DFT results

When the metal atom (of those within 4 Å) whose 1s level changes most at an O vacancy (charge +2) in a-InGaZnO4 at a low density of 4.75 g/cm³ is calculated with LAK ΔSCF on r2SCAN geometries (remark: not checked against measurements; a learned potential made the glass; without the cell's charged background, about 0.2 eV higher per unit of positive charge; some sites include a lasting rearrangement of the glass), the mean Zn 2p core-level binding-energy shift over the 10 sites bonded to 3 O (relative to the Zn mean in the defect-free film) is 0.82 eV and the mean Zn 2p core-level binding-energy shift over the 4 sites bonded to 4 O (relative to the Zn mean in the defect-free film) is 0.12 eV.
We ran r2SCAN ΔSCF on r2SCAN+rVV10 geometries on a surface O atom (bonded to 3 Zn, and to Sn of the adsorbate; level with the adsorbate-free surface's top heavy atom) beside the adsorbed product of the step O-H* + SnMe4 → O-SnMe3* + CH4 on hydroxylated (0001) surface of wurtzite ZnO with 5.6 bridging OH groups per nm² (surface concentration Γ = 0.92 nm⁻²) (remark: its lab check passed, but had no case like this; the slab has an unscreened polarization field; the product may have lower forms) and found that its relaxation contribution to the O 1s chemical shift with respect to the substrate peak is 0.00 eV.
When the oxidation of the Ge–Si bond in the SiGe cluster model Ge(SiH3)3-SiH3 by ClO⁻ in water (extra explicit H2O: 3, etchant: 1 mol/L, reaction type: multistep oxidation) is calculated with ωB97M-V/C-PCM//B3LYP-D4 (remark: this method missed its lab check), the Gibbs free energy of the reactant complex relative to the separated reactants at 25 °C is 38.2 kJ mol⁻¹, the activation free energy from the separated reactants to the first transition state (Si–O bond formation) at 25 °C is 44.7 kJ mol⁻¹, the free energy of the intermediate before bond cleavage with respect to the isolated reactants at 25 °C is 37.9 kJ mol⁻¹, the Gibbs energy of the second transition state relative to the separated reactants (Ge-O forms, Ge-Si breaks and O-Cl breaks, 25 °C) is 50.1 kJ/mol and the ΔGPC relative to isolated reactants (T = 25 °C) is -358.6 kJ mol⁻¹.
We ran optB88-vdW//rev-vdW-DF2 on the elementary step (CH3)3CNH2* → CH3C(CH2)(CH3)NH2* + H* on F-covered Mo(110) with 10.7 preadsorbed F atoms per nm² (1.12 nm² surface supercell) (remark: the same calculation in rev-vdW-DF2 missed its lab check on clean surfaces' barriers; the layer rearranges into a higher form than its reference, and a lower one may exist; the layer has a lower arrangement that the search missed) and found that its activation energy from the adsorbed reactant is 1.08 eV.
We ran RPBE//rev-vdW-DF2 on loss of one H from adsorbed AlH3(N(CH3)3) to adsorbed AlH2(N(CH3)3) plus adsorbed H on the Ir(111) surface precovered with 6.8 Cl per nm² (1.03 nm² surface supercell) (remark: an adsorbed state may be short-lived; it may split as it lands; the saddle has no imaginary mode on a rigid slab) and found that its activation energy from the adsorbed reactant is 0.14 eV.
We ran r2SCAN-D4//ωB97X-D3(BJ) on the gas-phase formation of ReF5I and SiH2FI from ReF6 and SiH2I2 via ligand exchange (remark: not checked against measurements; strong spin-orbit coupling is left out) and found that its ΔHr(T = 298 K) is -46.1 kJ mol⁻¹.
We ran HSE06 on a defect pair of Sn replacing Hf and C replacing O in monoclinic HfO2 (charge +1, spin 1/2, on the O site with 3 Hf at a mean 2.08 Å, about C1 symmetry, nucleus: O with 2 Hf at 1.99 to 2.10 Å and 1 Sn at 2.06 Å, 2.8 Å from the atom with the most spin) (remark: this charge is never the stable one) and found that its isotropic hyperfine interaction with the oxygen-17 nucleus is -7.24 MHz, its ¹⁷O anisotropic hfi parameter (A∥ − a)/2 is -3.36 MHz, its ¹⁷O CQ is -1.72 MHz, its EFG asymmetry parameter η is 0.60, its ∫(ρ↑ − ρ↓) dV over the atom's Voronoi cell is 0.019 electrons and its spin-up minus spin-down s occupation in the atom's PAW sphere is 0.001 electrons.
We ran r2SCAN+rVV10 on the etch step HF(g) → F (on 1 In) + H (on 1 As) (HF splitting its H-F bond, starting over In and As) on InAs(110) (clean surface) (1.57 nm² supercell) (remark: charges from the smooth valence density) and found that its QTAIM charge of the reacting In atom in the transition state is 0.74 e, its QTAIM charge of the reacting As atom in the transition state is -0.62 e, its QTAIM charge of the reacting F atom in the transition state is -0.75 e and its QTAIM charge of the reacting H atom in the transition state is 0.23 e.
We ran PBEsol on HSE06 geometries on a defect pair of a P vacancy and Mg replacing Ga in zinc-blende GaP (charge state -3, total spin 1/2, point group approx. Cs) and found that its total net spin on gallium atoms is 0.53 electrons, its total net spin on magnesium atoms is 0.06 electrons and its total net spin on phosphorus atoms is 0.41 electrons.
When randomly placed As atoms on Al sites in Al (Fm-3m) (2.9 per 100 lattice sites) is calculated with LDA on PBEsol geometries, the Fermi-level DOS per atom is 0.41 states/(eV atom).
We ran LAK on r2SCAN geometries on a Ga atom (bonded to 4 O; 3.72 Å from the defect) at interstitial H (charge +1; as a hydroxyl; nearest metals Zn at 2.4 Å, In at 2.5 Å, Zn at 2.5 Å, Ga at 2.6 Å and Zn at 2.7 Å) in amorphous 3:2:1 indium-gallium-zinc oxide (remark: such values missed their lab check; a learned potential made the glass) and found that its C_Q (e²qQ/h) of ⁷¹Ga is -18.9 MHz.
When a Si atom (bonded to 1 H at 1.64 Å and 3 Si at 2.31 to 2.33 Å; bonded to the added H; 6.6 Å into the Si from the interface) at interstitial H (charge +1; 5.4 Å into the Si from the interface) in a stack of Si4O5N2/Si(001) is calculated with HSE06 (remark: one small model of the interface), the Si IAO charge (ground state) is 0.22 e.
When the exit-channel complex of the gas-phase WH(CH3)5 + SiH4 → WH2(CH3)4 + SiH3CH3 ligand exchange (spin-zero state) is calculated with r2SCAN-D4//ωB97X-D3(BJ) (remark: not checked against measurements), the ΔH(298 K) relative to separated reactants is -106.7 kJ mol⁻¹.
When the etch step (*N)2(*NH)SiF + HF(g) + NH3(g) → (*N)(*NH)SiF2 + *NH + NH3(g) (HF breaking the Si-N back bond (to *N), with NH3 as the proton's relay) on β-Si3N4(0001) with surface densities of 6.0 NH2/nm² and 6.0 NH/nm² (surface unit cell of 1.50 nm²) is calculated with HSE06-D3(BJ)//r2SCAN+rVV10 (remark: r2SCAN+rVV10 missed its lab check on barriers; a better way to the gas may need less; a higher saddle may lie on the way; the saddle covers only a later part of the step), the Ea,overall (largest rise from any state to a later one, incl. desorption) is 1.32 eV.
When the band of the Al-N stretch of NH2 bonded to Al and Mo (mixed with the wag of NH2 bonded to Al; 2 modes per cell) at the reacting site after the step N-H* + MoO2Cl2 → N-MoO2Cl* + HCl on AlN(10-10) with all Al on-top sites singly occupied by NH2 and all N on-top sites by H (0.9 nm² supercell) is calculated with rev-vdW-DF2 (remark: not checked against measurements; the product may have lower forms; less sure, as it couples to atoms that were held), the integrated IR absorption intensity per cell, polarised along the surface normal is 14 km/mol.
When a Zn atom (with a share of the trapped electrons; neighbours O at 1.97 and 2.09 Å; nearest metal Ga at 2.42 Å; 1.5 Å from the defect) at an O vacancy with one H 3.4 Å away (charge -1; as H on metal; the missing O was bonded to 1 Ga and 3 Zn; the metals nearest to the vacant site are Zn at 1.5 Å, Ga at 1.6 Å, Zn at 2.8 Å, Zn at 3.3 Å and Zn at 3.4 Å) in amorphous 1:1:2 indium-gallium-zinc oxide is calculated with HSE06 on r2SCAN geometries (remark: such values missed their lab check; a learned potential made the glass; metals trap two of the electrons, and in HSE06 such forms are almost never as stable as charge +1), the ⁶⁷Zn quadrupolar coupling constant C_Q is 43.1 MHz and the EFG asymmetry parameter η is 0.55.